Compound & Space group & Case & Theory & Remark & Result \\
\hline
Cs2VI3F & Immm & +2% uniaxial strain along [010] & PBEsol+DMFT & - & maximum long-time d-shell magnetic moment in the paramagnetic phase 2.994 Bohr magnetons; maximum equal-time d-shell moment 3.040 Bohr magnetons \\
Pt2Mo-type VNi2 & Immm & - & PBEsol+DMFT & - & maximum long-time d-shell magnetic moment in the paramagnetic phase 0.227 Bohr magnetons; maximum equal-time d-shell moment 1.899 Bohr magnetons; ratio of the quasiparticle effective mass to the band mass 1.393 \\
FeGe & #221 & - & PBEsol+DMFT & - & maximum long-time d-shell magnetic moment in the paramagnetic phase 0.181 Bohr magnetons; maximum equal-time d-shell moment 1.673 Bohr magnetons; ratio of the quasiparticle effective mass to the band mass 1.357 \\
ZrTiCl$_{5}$F & #107 & - & PBEsol+DMFT & not the ground state & maximum long-time d-shell magnetic moment in the paramagnetic phase 1.920 Bohr magnetons; maximum equal-time d-shell moment 2.072 Bohr magnetons \\
BaCaNb$_{2}$O$_{6}$ & #225 & at 7.5 GPa & PBEsol+DMFT & - & maximum long-time d-shell magnetic moment in the paramagnetic phase 0.142 Bohr magnetons; maximum equal-time d-shell moment 1.483 Bohr magnetons; ratio of the quasiparticle effective mass to the band mass 1.199 \\
NbW & #65 & - & PBEsol+DMFT & - & maximum long-time d-shell magnetic moment in the paramagnetic phase 0.000 Bohr magnetons; maximum equal-time d-shell moment 1.710 Bohr magnetons; ratio of the quasiparticle effective mass to the band mass 1.045 \\
Co$_{2}$Si & #189 & on the lattice of Pd2Si & PBEsol+DMFT & - & maximum long-time d-shell magnetic moment in the paramagnetic phase 1.258 Bohr magnetons; maximum equal-time d-shell moment 1.719 Bohr magnetons; ratio of the quasiparticle effective mass to the band mass 3.472 \\
SnHfV$_{2}$S$_{8}$ & #10 & on the lattice of SnHfNb2S8 & PBEsol+DMFT & - & maximum long-time d-shell magnetic moment in the paramagnetic phase 1.249 Bohr magnetons; maximum equal-time d-shell moment 2.014 Bohr magnetons; ratio of the quasiparticle effective mass to the band mass 1.948 \\